First-principles data

When Zr2N2Te (C2/c) is calculated with HSE, the calculated band gap is 1.52 eV.
When the (011) surface plane of TlCuMg17Cd5S24 (P1) is calculated with r²SCAN (remark: may be polar), the surface energy σ is 0.62 J m⁻².
We ran r²SCAN on the (001) surface of La2RuRhGe2 (P-4m2) and found that its work function is 2.10 eV.
We ran GGA-PBEsol on YMo4Ge2 (Pnnm) and found that its ρ is 8.44 g cm⁻³, its energy relative to the most stable decomposition products is 140 meV atom⁻¹ and its total density of states (TDOS) at EF is 0.59 per eV per atom.
We ran r²SCAN on Ti3W3C2N4 (P63/mmc) and found that its magnetic moment is 0.00 μB per atom.
We ran PET-MAD, on structures that it relaxed and DFT didn't on the (100) surface plane of TaVO5 (P4/n) (remark: on (100), with the saddle 0.98 eV below the gas) and found that its H2O dissociation barrier starting from the gas-phase molecule, with energies and relaxed structures from a machine-learned interatomic potential is 0.00 eV.
When LiTi2O2N (P63/mmc) is calculated with r²SCAN, the cohesive energy per atom is 6.12 eV per atom and the total density of states (TDOS) at EF is 0.28 per eV per atom.
When YZrN2 (R-3m) is calculated with r²SCAN, the E_form is -1.98 eV per atom.